## NaAgMnTe2 (space group #156), As substituting for Te (next to 1 Ag and 3 Mn), 1 out of 12
r²SCAN+rVV10 results
remark: not the ground state
net spin magnetization integrated over the cell: 29.01 Bohr magnetons
largest single-site spin moment (m_max): 4.526 Bohr magnetons

## CaPS3, Se substituting for P in a sheet, 1 out of 6
HLE17 results
net spin magnetization integrated over the cell: 1 Bohr magnetons

## In2Ga2P3As (space group #38), neutral vacancy on the P sublattice (site 2 of 2), 32-atom supercell
B1WC results
remark: doubtful
net spin magnetization integrated over the cell: 0.500 Bohr magnetons
largest single-site spin moment (m_max): 0.067 Bohr magnetons

## zinc-blende SiGe (space group #216), Re substituting for Si, 1 out of 27
AM05 results
remark: doubtful
net spin magnetization integrated over the cell: 0.198 Bohr magnetons
largest single-site spin moment (m_max): 0.100 Bohr magnetons